Relaxed structures from a DFT study of ScCp3 adsorbed on Al/Sc-terminated Al3Sc(111) precovered with 2.5 CH3CH(CH2)CH3 per nm²

They can include metastable forms and reference structures, such as a clean host or a free molecule. Learned potentials proposed many of the starting structures, and made any amorphous part.

A slab (Al84C35H60Sc29), relaxed in rev-vdW-DF2 with the first 56 atoms held:
208
Lattice="15.3199 0 0 -7.66 13.2674 0 0 0 30" pbc="T T F"
Sc 0 0 6
Al 7.66 0 6
Al 2.736 0.948 6
Al 10.396 0.948 6
Sc 5.471 1.895 6
Al 13.131 1.895 6
Al 0.547 2.843 6
Al 8.207 2.843 6
Al 3.283 3.791 6
Sc 10.943 3.791 6
Al -1.641 4.738 6
Al 6.019 4.738 6
Sc 1.094 5.686 6
Al 8.754 5.686 6
Al -3.83 6.634 6
Al 3.83 6.634 6
Al -1.094 7.581 6
Sc 6.566 7.581 6
Al 1.641 8.529 6
Al 9.301 8.529 6
Sc -3.283 9.477 6
Al 4.377 9.477 6
Al -0.547 10.424 6
Al 7.113 10.424 6
Al -5.471 11.372 6
Sc 2.189 11.372 6
Al -2.736 12.32 6
Al 4.924 12.32 6
Al 6.019 0.316 8.364
Al 13.678 0.316 8.364
Al 1.094 1.264 8.364
Sc 8.754 1.264 8.364
Al 3.83 2.211 8.364
Al 11.49 2.211 8.364
Sc -1.094 3.159 8.364
Al 6.566 3.159 8.364
Al 1.641 4.107 8.364
Al 9.301 4.107 8.364
Sc 4.377 5.054 8.364
Al 12.037 5.054 8.364
Al -0.547 6.002 8.364
Al 7.113 6.002 8.364
Al 2.189 6.95 8.364
Sc 9.848 6.95 8.364
Al -2.736 7.897 8.364
Al 4.924 7.897 8.364
Sc 0 8.845 8.364
Al 7.66 8.845 8.364
Al -4.924 9.793 8.364
Al 2.736 9.793 8.364
Al -2.189 10.74 8.364
Sc 5.471 10.74 8.364
Al 0.547 11.688 8.364
Al 8.207 11.688 8.364
Sc -4.377 12.636 8.364
Al 3.283 12.636 8.364
Al -0.537 1.581 10.737
Sc 2.199 2.52 10.698
Al 12.58 3.461 10.705
Sc 7.686 4.429 10.668
Al 2.727 5.344 10.738
Al 10.412 5.387 10.748
Al 0.573 7.266 10.748
Al -1.668 9.152 10.723
Al 6.039 9.155 10.743
Al 3.808 11.046 10.729
Al -6.011 12.937 10.746
Al 1.656 12.97 10.746
Al 4.379 0.62 10.846
Sc 12.059 0.623 10.788
Al 7.088 1.595 10.782
Al 9.817 2.482 10.762
Al 4.94 3.43 10.798
Al -0.042 4.367 10.813
Sc -2.149 6.305 10.756
Al 5.435 6.271 10.782
Al 8.205 7.239 10.752
Al -4.409 8.157 10.809
Sc 3.318 8.194 10.765
Al 1.049 10.05 10.819
Sc 8.786 10.079 10.753
Al -3.822 11.079 10.758
Al 6.524 11.943 10.81
Sc -1.075 11.99 10.78
Al 7.698 0.159 13.031
Sc 10.925 3.807 13.029
Al 6.024 4.719 13.016
Al 2.636 0.895 13.116
Al 13.167 2.079 13.092
Al 8.246 2.88 13.129
Al 3.24 3.899 13.108
Sc 1.002 5.674 13.11
Al 11.49 6.57 13.143
Sc 6.463 7.562 13.101
Al -1.103 7.771 13.082
Sc -3.388 9.471 13.114
Al 4.363 9.662 13.097
Al 7.111 10.315 13.132
Sc 2.092 11.396 13.105
Al -5.507 11.49 13.107
Sc 7.56 13.252 13.09
Al 0.582 2.767 13.195
Al 8.726 5.719 13.221
Al 1.638 8.452 13.15
Al -2.827 12.259 13.174
Al 10.359 0.96 13.252
Al -1.707 4.778 13.375
Al 3.752 6.61 13.405
Al 9.221 8.489 13.391
Al -0.63 10.462 13.425
Al 4.844 12.363 13.424
Sc 5.395 1.905 13.645
H 1.404 11.569 15.149
H 7.168 12.68 15.112
C -0.694 5.316 15.152
H 0.394 5.595 15.188
C 4.83 7.03 15.187
H 5.865 7.465 15.175
C -5.083 8.998 15.184
H -3.995 9.281 15.202
C 0.417 11.029 15.182
C 6.043 12.642 15.162
H -1.203 6.243 15.487
H -5.593 9.913 15.544
H 4.995 6.023 15.616
H 5.902 11.631 15.595
H -0.257 11.828 15.555
H 13.079 1.385 15.715
H 6.681 3.726 15.691
H 3.479 8.668 15.665
C 4.034 1.662 15.842
C 4.556 2.977 15.793
H -0.716 3.241 15.787
H 3.97 3.894 15.806
H 10.18 6.901 15.763
C 5.115 0.751 15.942
H 7.333 1.068 15.898
H 2.977 1.403 15.887
C 5.985 2.9 15.863
H 1.057 9.075 15.859
C 6.333 1.493 15.967
H 9.201 2.363 16.003
H 12.257 4.136 16.001
H -1.433 9.107 15.996
H -2.631 12.938 16.045
H 7.889 7.855 16.105
C 13.268 0.414 16.216
C -0.889 4.235 16.245
H 2.335 6.496 16.204
C 4.028 7.872 16.209
H 3.489 13.141 16.194
C 10.067 7.89 16.254
C 0.55 9.963 16.289
H 8.689 4.902 16.686
H 5.658 9.239 16.704
H -0.019 1.003 16.759
C -2.314 4.266 16.802
C -0.814 9.518 16.81
C 3.002 6.994 16.925
H -3.173 7.849 16.906
C 8.672 7.956 16.874
C 4.316 13.259 16.914
C 9.084 2.731 17.024
H 1.164 4.301 16.981
H 2.43 10.751 17.082
C 14.384 0.629 17.245
C 4.953 8.564 17.216
H -2.519 5.233 17.292
C -4.176 7.981 17.338
H -1.362 10.37 17.251
C 8.818 4.074 17.384
C 0.138 4.405 17.371
H 8.516 8.923 17.383
C 1.419 10.493 17.436
H 4.457 12.294 17.432
H 12.847 3.468 17.544
H 3.511 6.21 17.514
H 8.526 7.156 17.618
H 2.377 7.581 17.616
H -0.711 8.743 17.586
H 11.677 0.742 17.661
H 6.97 12.945 17.748
H 0.051 5.403 17.832
H 5.546 7.82 17.775
H -4.205 8.963 17.84
H 4.377 9.158 17.944
H 0.969 11.405 17.867
H 14.085 1.355 18.018
H 11 7.2 18.104
C 9.194 1.967 18.215
Sc 6.858 2.752 18.165
H 3.735 3.349 18.244
H -0.006 3.65 18.161
H 1.516 9.752 18.246
H 9.395 0.898 18.273
H 4.455 0.798 18.714
C 8.768 4.147 18.803
C 4.512 3.022 18.928
C 4.886 1.679 19.183
C 9.016 2.844 19.315
H 8.595 5.045 19.393
C 5.316 3.865 19.741
H 5.268 4.952 19.78
C 5.917 1.69 20.163
H 9.065 2.565 20.364
C 6.169 3.04 20.517
H 6.415 0.816 20.578
H 6.899 3.386 21.243

A slab (Al84C35H60Sc29), relaxed in rev-vdW-DF2 with the first 56 atoms held:
208
Lattice="15.3199 0 0 -7.66 13.2674 0 0 0 30" pbc="T T F"
Sc 0 0 6
Al 7.66 0 6
Al 2.736 0.948 6
Al 10.396 0.948 6
Sc 5.471 1.895 6
Al 13.131 1.895 6
Al 0.547 2.843 6
Al 8.207 2.843 6
Al 3.283 3.791 6
Sc 10.943 3.791 6
Al -1.641 4.738 6
Al 6.019 4.738 6
Sc 1.094 5.686 6
Al 8.754 5.686 6
Al -3.83 6.634 6
Al 3.83 6.634 6
Al -1.094 7.581 6
Sc 6.566 7.581 6
Al 1.641 8.529 6
Al 9.301 8.529 6
Sc -3.283 9.477 6
Al 4.377 9.477 6
Al -0.547 10.424 6
Al 7.113 10.424 6
Al -5.471 11.372 6
Sc 2.189 11.372 6
Al -2.736 12.32 6
Al 4.924 12.32 6
Al 6.019 0.316 8.364
Al 13.678 0.316 8.364
Al 1.094 1.264 8.364
Sc 8.754 1.264 8.364
Al 3.83 2.211 8.364
Al 11.49 2.211 8.364
Sc -1.094 3.159 8.364
Al 6.566 3.159 8.364
Al 1.641 4.107 8.364
Al 9.301 4.107 8.364
Sc 4.377 5.054 8.364
Al 12.037 5.054 8.364
Al -0.547 6.002 8.364
Al 7.113 6.002 8.364
Al 2.189 6.95 8.364
Sc 9.848 6.95 8.364
Al -2.736 7.897 8.364
Al 4.924 7.897 8.364
Sc 0 8.845 8.364
Al 7.66 8.845 8.364
Al -4.924 9.793 8.364
Al 2.736 9.793 8.364
Al -2.189 10.74 8.364
Sc 5.471 10.74 8.364
Al 0.547 11.688 8.364
Al 8.207 11.688 8.364
Sc -4.377 12.636 8.364
Al 3.283 12.636 8.364
Sc 12.017 0.649 10.69
Sc 2.202 2.519 10.683
Al 12.6 3.447 10.737
Sc 7.682 4.449 10.667
Al -1.658 9.141 10.725
Al 6.025 9.163 10.737
Al -3.808 11.071 10.742
Al 1.638 12.974 10.727
Al 4.385 0.618 10.846
Al -0.551 1.544 10.784
Al 7.077 1.603 10.768
Al 9.807 2.495 10.751
Al 4.94 3.436 10.809
Al -0.032 4.355 10.814
Al 2.736 5.336 10.753
Al 10.413 5.39 10.753
Sc -2.145 6.291 10.761
Al 5.433 6.27 10.788
Al 0.58 7.255 10.755
Al 8.204 7.27 10.77
Al -4.418 8.164 10.82
Sc 3.32 8.193 10.766
Al 1.06 10.045 10.814
Sc 8.758 10.11 10.832
Al 3.815 11.065 10.752
Sc -1.068 11.983 10.761
Al 6.514 11.964 10.833
Al -5.999 12.956 10.751
Al 7.722 0.154 12.985
Sc 10.934 3.785 13.03
Al 6.025 4.731 13.038
Al -5.359 11.503 13.031
Al 2.687 0.922 13.122
Al 0.574 2.75 13.146
Al 8.255 2.893 13.082
Al 3.255 3.862 13.142
Sc 1.007 5.647 13.125
Al 11.506 6.548 13.141
Sc 6.473 7.592 13.098
Al -1.085 7.748 13.089
Sc -3.352 9.463 13.114
Al 4.373 9.646 13.114
Sc 2.084 11.391 13.094
Al 13.122 1.925 13.202
Al 8.731 5.732 13.229
Al 1.652 8.438 13.152
Al -2.761 12.271 13.166
Al 4.781 12.387 13.158
Sc 7.614 13.172 13.206
Al 10.355 0.973 13.251
Al 7.046 10.421 13.322
Al -1.686 4.705 13.364
Al 3.762 6.594 13.419
Al 9.229 8.523 13.425
Al -0.603 10.445 13.41
Sc 5.466 1.909 13.663
H 1.398 11.61 15.133
H -0.086 0.537 15.181
C -0.684 5.233 15.156
H 0.395 5.543 15.203
C 4.829 7.029 15.2
H 5.854 7.487 15.174
C -5 8.94 15.207
H -3.893 9.133 15.193
C 0.428 11.039 15.171
C 7.324 11.534 15.185
H -1.219 6.134 15.517
H 8.145 10.89 15.543
H 6.388 11.067 15.543
H -0.268 11.82 15.542
H 5.017 6.025 15.624
H -5.417 9.882 15.611
H 7.526 0.92 15.731
H 9.343 2.787 15.738
H -0.755 3.127 15.688
H 3.506 8.679 15.706
H 6.983 3.607 15.765
H 10.177 6.841 15.756
C 5.292 0.689 15.898
C 6.548 1.376 15.898
C 4.256 1.657 15.919
C 6.262 2.798 15.904
C 4.842 2.944 15.927
H 1.116 9.104 15.852
C 7.455 12.908 15.876
H 3.191 1.451 15.989
H 4.301 3.886 15.988
H -1.374 9.081 16.008
H -2.502 12.878 15.97
H 12.283 4.126 16.076
H 7.933 7.902 16.129
H 5.297 13.221 16.068
C -0.854 4.104 16.205
H 2.298 6.521 16.161
C 4.026 7.853 16.234
H -5.712 12.702 16.174
C 10.111 7.826 16.262
C 0.593 9.983 16.282
C 6.203 13.255 16.693
C 9.387 2.706 16.826
H 1.241 4.051 16.813
C -2.244 4.156 16.843
H 5.681 9.161 16.807
C -0.757 9.509 16.815
C -6.609 12.966 16.756
C 2.968 6.978 16.906
H -3.125 7.693 16.893
C 8.724 7.942 16.895
H 9.82 0.533 17.128
H 13.939 0.999 17.123
H 2.457 10.829 17.058
H 1.19 0.708 17.179
C 0.244 4.162 17.273
C -4.118 7.857 17.337
C 4.948 8.487 17.28
H -1.321 10.351 17.257
H -2.372 5.089 17.419
H 8.62 8.898 17.437
C 1.458 10.536 17.421
H 12.913 3.307 17.525
H 9.018 4.808 17.492
H 3.448 6.161 17.474
H 6.085 12.533 17.518
C 9.635 1.518 17.558
H 8.541 7.128 17.616
H 2.35 7.558 17.61
H -0.631 8.739 17.594
H -6.704 12.253 17.591
C 9.213 3.768 17.75
H 0.222 5.127 17.807
H 5.511 7.709 17.825
H -4.103 8.832 17.854
H 0.982 11.429 17.864
H 0.118 3.358 18.017
H 4.374 9.071 18.017
Sc 7.327 2.217 18.141
H 11.036 7.072 18.094
H 1.591 9.794 18.226
H 4.702 0.496 18.495
H 4.355 3.161 18.64
C 9.615 1.843 18.94
C 5.293 1.184 19.093
C 9.359 3.237 19.058
C 5.111 2.587 19.169
H 9.782 1.15 19.762
C 6.38 0.836 19.94
H 9.293 3.799 19.987
C 6.086 3.109 20.063
H -0.892 13.099 20.103
H 6.208 4.155 20.337
C 6.855 2.023 20.552
H 7.68 2.091 21.256

A slab (Al84C35H60Sc29), relaxed in rev-vdW-DF2 with the first 56 atoms held:
208
Lattice="15.3199 0 0 -7.66 13.2674 0 0 0 30" pbc="T T F"
Sc 0 0 6
Al 7.66 0 6
Al 2.736 0.948 6
Al 10.396 0.948 6
Sc 5.471 1.895 6
Al 13.131 1.895 6
Al 0.547 2.843 6
Al 8.207 2.843 6
Al 3.283 3.791 6
Sc 10.943 3.791 6
Al -1.641 4.738 6
Al 6.019 4.738 6
Sc 1.094 5.686 6
Al 8.754 5.686 6
Al -3.83 6.634 6
Al 3.83 6.634 6
Al -1.094 7.581 6
Sc 6.566 7.581 6
Al 1.641 8.529 6
Al 9.301 8.529 6
Sc -3.283 9.477 6
Al 4.377 9.477 6
Al -0.547 10.424 6
Al 7.113 10.424 6
Al -5.471 11.372 6
Sc 2.189 11.372 6
Al -2.736 12.32 6
Al 4.924 12.32 6
Al 6.019 0.316 8.364
Al 13.678 0.316 8.364
Al 1.094 1.264 8.364
Sc 8.754 1.264 8.364
Al 3.83 2.211 8.364
Al 11.49 2.211 8.364
Sc -1.094 3.159 8.364
Al 6.566 3.159 8.364
Al 1.641 4.107 8.364
Al 9.301 4.107 8.364
Sc 4.377 5.054 8.364
Al 12.037 5.054 8.364
Al -0.547 6.002 8.364
Al 7.113 6.002 8.364
Al 2.189 6.95 8.364
Sc 9.848 6.95 8.364
Al -2.736 7.897 8.364
Al 4.924 7.897 8.364
Sc 0 8.845 8.364
Al 7.66 8.845 8.364
Al -4.924 9.793 8.364
Al 2.736 9.793 8.364
Al -2.189 10.74 8.364
Sc 5.471 10.74 8.364
Al 0.547 11.688 8.364
Al 8.207 11.688 8.364
Sc -4.377 12.636 8.364
Al 3.283 12.636 8.364
Sc 12.018 0.65 10.689
Sc 2.201 2.519 10.683
Al 12.601 3.448 10.738
Sc 7.683 4.45 10.666
Al -1.658 9.143 10.726
Al 6.025 9.164 10.737
Al -3.807 11.073 10.744
Al 1.637 12.975 10.728
Al 4.385 0.618 10.848
Al -0.551 1.544 10.785
Al 7.076 1.603 10.768
Al 9.807 2.496 10.75
Al 4.94 3.437 10.807
Al -0.032 4.356 10.814
Al 2.735 5.338 10.751
Al 10.413 5.391 10.753
Sc -2.145 6.293 10.762
Al 5.433 6.273 10.785
Al 0.579 7.257 10.755
Al 8.205 7.271 10.77
Al -4.417 8.165 10.821
Sc 3.32 8.194 10.766
Al 1.06 10.046 10.814
Sc 8.759 10.111 10.832
Al 3.815 11.066 10.751
Sc -1.068 11.983 10.761
Al 6.514 11.964 10.833
Al -5.999 12.957 10.751
Al 7.716 0.157 12.99
Sc 10.934 3.786 13.03
Al 6.024 4.736 13.03
Al -5.359 11.504 13.032
Al 2.686 0.922 13.123
Al 0.573 2.751 13.148
Al 8.253 2.894 13.081
Al 3.253 3.865 13.136
Sc 1.007 5.649 13.124
Al 11.506 6.549 13.141
Sc 6.473 7.593 13.097
Al -1.084 7.752 13.092
Sc -3.351 9.465 13.115
Al 4.374 9.647 13.113
Sc 2.084 11.393 13.093
Al 10.355 0.973 13.242
Al 13.122 1.926 13.203
Al 8.731 5.734 13.227
Al 1.653 8.441 13.155
Al -2.759 12.275 13.175
Al 4.781 12.388 13.156
Sc 7.614 13.172 13.206
Al 7.048 10.421 13.321
Al -1.686 4.707 13.365
Al 3.763 6.596 13.42
Al 9.23 8.523 13.425
Al -0.602 10.448 13.414
Sc 5.463 1.914 13.665
H 1.403 11.623 15.129
H -0.095 0.535 15.183
C -0.684 5.24 15.156
H 0.397 5.544 15.202
C 4.829 7.031 15.201
H 5.856 7.485 15.174
C -5 8.945 15.207
H -3.894 9.142 15.193
C 0.431 11.055 15.168
C 7.316 11.533 15.186
H -1.215 6.145 15.512
H 8.131 10.885 15.548
H 6.375 11.071 15.536
H -0.261 11.842 15.534
H 5.014 6.027 15.626
H -5.421 9.885 15.61
H 9.415 2.505 15.727
H -0.753 3.138 15.7
H 6.927 3.677 15.715
H 3.515 8.689 15.705
H 7.534 1.002 15.769
H 10.181 6.847 15.755
C 5.308 0.725 15.933
C 6.546 1.442 15.917
C 4.248 1.665 15.923
C 6.224 2.857 15.881
C 4.8 2.968 15.895
H 4.236 3.897 15.943
H 1.095 9.116 15.864
C 7.45 12.907 15.878
H 3.188 1.432 15.992
H -1.395 9.143 16.04
H -2.46 12.913 16.019
H 12.277 4.127 16.065
H 7.936 7.895 16.139
H 5.294 13.221 16.072
C -0.86 4.117 16.21
H 2.291 6.541 16.158
C 4.029 7.859 16.234
H -5.716 12.695 16.172
C 10.115 7.83 16.263
C 0.591 10.007 16.288
C 6.2 13.254 16.698
C 9.398 2.718 16.797
H 1.23 4.075 16.835
C -2.255 4.17 16.837
H 8.878 4.89 16.84
H 5.689 9.158 16.81
C -0.763 9.564 16.838
C -6.612 12.963 16.754
C 2.964 6.992 16.904
H -3.118 7.699 16.886
C 8.731 7.944 16.901
H 2.476 10.832 17.034
H 13.938 0.997 17.13
H 1.191 0.705 17.174
C 0.229 4.186 17.286
C -4.111 7.859 17.334
C 4.954 8.487 17.282
H -1.305 10.42 17.28
C 9.116 3.976 17.385
H -2.392 5.109 17.401
H 8.625 8.904 17.436
C 1.477 10.559 17.413
H 12.901 3.329 17.529
H 3.438 6.169 17.471
H 6.082 12.53 17.521
H 8.555 7.135 17.63
H 2.35 7.575 17.608
H -0.645 8.797 17.621
H -6.707 12.253 17.591
H 9.93 0.742 17.703
C 9.672 1.793 17.837
H 0.201 5.155 17.812
H 5.512 7.705 17.826
H 1.02 11.466 17.848
H -4.095 8.833 17.854
H 0.1 3.388 18.037
H 4.381 9.073 18.02
Sc 7.303 2.458 18.12
H 11.047 7.07 18.088
H 1.605 9.826 18.225
H 4.179 2.827 18.475
H 5.082 0.301 18.696
C 9.217 3.832 18.795
C 5.02 2.503 19.08
C 9.569 2.482 19.072
C 5.496 1.173 19.197
H 9.07 4.619 19.533
C 5.833 3.334 19.895
H 5.722 4.41 20.023
C 6.604 1.181 20.088
H 9.735 2.054 20.057
H 7.19 0.314 20.39
C 6.8 2.515 20.53
H 7.568 2.854 21.22

A slab (Al84C35H60Sc29), relaxed in rev-vdW-DF2 with the first 56 atoms held:
208
Lattice="15.3199 0 0 -7.66 13.2674 0 0 0 30" pbc="T T F"
Sc 0 0 6
Al 7.66 0 6
Al 2.736 0.948 6
Al 10.396 0.948 6
Sc 5.471 1.895 6
Al 13.131 1.895 6
Al 0.547 2.843 6
Al 8.207 2.843 6
Al 3.283 3.791 6
Sc 10.943 3.791 6
Al -1.641 4.738 6
Al 6.019 4.738 6
Sc 1.094 5.686 6
Al 8.754 5.686 6
Al -3.83 6.634 6
Al 3.83 6.634 6
Al -1.094 7.581 6
Sc 6.566 7.581 6
Al 1.641 8.529 6
Al 9.301 8.529 6
Sc -3.283 9.477 6
Al 4.377 9.477 6
Al -0.547 10.424 6
Al 7.113 10.424 6
Al -5.471 11.372 6
Sc 2.189 11.372 6
Al -2.736 12.32 6
Al 4.924 12.32 6
Al 6.019 0.316 8.364
Al 13.678 0.316 8.364
Al 1.094 1.264 8.364
Sc 8.754 1.264 8.364
Al 3.83 2.211 8.364
Al 11.49 2.211 8.364
Sc -1.094 3.159 8.364
Al 6.566 3.159 8.364
Al 1.641 4.107 8.364
Al 9.301 4.107 8.364
Sc 4.377 5.054 8.364
Al 12.037 5.054 8.364
Al -0.547 6.002 8.364
Al 7.113 6.002 8.364
Al 2.189 6.95 8.364
Sc 9.848 6.95 8.364
Al -2.736 7.897 8.364
Al 4.924 7.897 8.364
Sc 0 8.845 8.364
Al 7.66 8.845 8.364
Al -4.924 9.793 8.364
Al 2.736 9.793 8.364
Al -2.189 10.74 8.364
Sc 5.471 10.74 8.364
Al 0.547 11.688 8.364
Al 8.207 11.688 8.364
Sc -4.377 12.636 8.364
Al 3.283 12.636 8.364
Sc 12.045 0.624 10.681
Al 7.108 1.569 10.7
Sc 2.215 2.531 10.677
Al 12.586 3.441 10.74
Al 10.417 5.368 10.746
Sc -2.157 6.303 10.74
Al 8.184 7.248 10.734
Al -1.66 9.156 10.713
Al -3.813 11.066 10.723
Al 3.835 11.052 10.748
Al 1.651 12.947 10.73
Al 4.344 0.59 10.76
Al -0.53 1.542 10.826
Al 9.809 2.474 10.806
Al 4.937 3.495 10.751
Al -0.031 4.37 10.82
Sc 7.698 4.408 10.763
Al 2.713 5.347 10.777
Al 5.436 6.265 10.819
Al 0.573 7.255 10.773
Al -4.426 8.148 10.806
Sc 3.313 8.186 10.752
Al 6.029 9.175 10.753
Al 1.051 10.047 10.823
Sc 8.773 10.089 10.763
Sc -1.076 12 10.787
Al 6.567 11.995 10.849
Al -6.044 12.966 10.78
Sc 5.461 1.909 13.028
Al -5.398 11.485 12.983
Al 7.706 0.195 13.071
Al 10.433 0.871 13.145
Al 2.788 0.976 13.143
Al 13.1 1.951 13.143
Al 0.564 2.801 13.089
Sc 10.869 3.777 13.101
Al 6.011 4.677 13.144
Al 8.759 5.864 13.104
Al 11.516 6.545 13.134
Sc 6.453 7.587 13.135
Al -1.11 7.78 13.072
Al 1.645 8.444 13.15
Sc -3.364 9.481 13.07
Al 4.33 9.631 13.075
Al 7.033 10.36 13.139
Sc 2.09 11.379 13.106
Al 3.27 3.818 13.212
Al -1.673 4.666 13.249
Sc 0.966 5.657 13.242
Al -2.786 12.322 13.232
Al 4.853 12.302 13.153
Al 8.155 2.885 13.405
Al 3.776 6.586 13.409
Al 9.225 8.565 13.402
Al -0.628 10.469 13.4
Sc 7.663 13.219 13.647
C -0.822 5.401 15.113
H 5.585 8.138 15.068
H -3.926 9.395 15.134
C 9.268 3.186 15.184
H 10.332 3.554 15.188
C 4.793 7.34 15.151
C -4.987 9.027 15.154
C 0.434 10.887 15.184
H 1.51 11.213 15.19
H 1.421 5.694 15.32
H -1.482 6.27 15.29
H -1.367 4.534 15.536
H 3.93 7.957 15.486
H 9.367 2.148 15.558
H -5.529 9.9 15.564
H 0.49 9.883 15.643
H -0.77 12.663 15.569
H 10.435 6.927 15.705
C 1.027 0.692 15.831
H -0.929 1.806 15.815
H 8.256 4.993 15.847
H -5.362 12.131 15.791
C -6.359 12.57 15.782
C -0.392 0.867 15.949
H 1.773 1.481 15.885
H 6.546 3.166 15.945
H 3.975 4.698 15.861
C 0.472 5.564 15.935
H 7.619 10.783 15.908
C 7.734 11.864 15.851
H 5.609 12.576 15.868
H 11.877 1.229 16.026
H 6.153 5.914 16.034
C 6.67 12.81 15.955
H 0.774 3.425 16.148
H -2.145 10.642 16.143
H 0.205 7.714 16.184
H 8.124 7.754 16.153
C 10.291 7.903 16.214
C -0.317 11.833 16.152
C 8.543 4.01 16.272
C 5.224 6.439 16.327
H 1.416 13.059 16.642
C 4.172 5.396 16.69
H -2.915 8.026 16.744
C 7.277 3.301 16.759
C 0.737 4.318 16.788
C 0.403 6.827 16.803
H 3.227 5.902 16.943
C 8.928 7.879 16.897
C -1.45 11.098 16.866
C 11.989 1.325 17.108
H 10.382 4.812 17.149
H 7.529 2.304 17.159
C -3.9 8.054 17.239
C 0.645 12.467 17.159
H 12.885 3.361 17.319
H 1.688 4.387 17.335
H 6.224 8.116 17.334
H 1.343 6.994 17.352
H 8.749 8.828 17.435
H -0.076 4.195 17.523
C 9.48 4.26 17.461
H -0.414 6.73 17.538
H -1.05 10.291 17.505
H -2.028 11.785 17.506
H 6.789 3.876 17.562
H 4.485 4.806 17.566
H 8.848 7.059 17.626
C 5.519 7.304 17.562
C 12.527 2.445 17.788
H -3.981 9.016 17.774
H 1.151 11.686 17.754
H 9.806 3.303 17.901
H 4.585 7.763 17.929
H 3.528 12.648 17.872
H 0.115 13.135 17.858
H -3.932 7.245 17.987
C 11.627 0.356 18.078
Sc 14.083 0.569 18.247
H 1.923 0.569 18.349
H 8.976 4.841 18.25
H 5.945 6.701 18.381
H 8.424 11.41 18.496
C 1.101 0.294 19.003
C 8.152 12.283 19.082
C 12.493 2.176 19.181
C 11.929 0.882 19.36
C 0.457 1.146 19.94
H 12.821 2.847 19.973
H 0.697 2.192 20.123
C 7.133 12.345 20.072
H 11.753 0.385 20.311
H 6.484 11.525 20.373
C 14.784 0.389 20.611
H 14.118 0.756 21.387
